Calculated properties

1. hexagonal sodium palladium phosphide (Na2PdP) in #194: r2SCAN meta-GGA mass density 3.89 g/cc, cohesive energy 2.85 eV/atom, electronic density of states at the Fermi level N(E_F) 0.30 per eV per atom
2. Na2Ag2GeO4 in Pban: r2SCAN meta-GGA mass density 4.26 g/cc, energy relative to competing phases 99 meV/atom, cohesive energy 3.82 eV/atom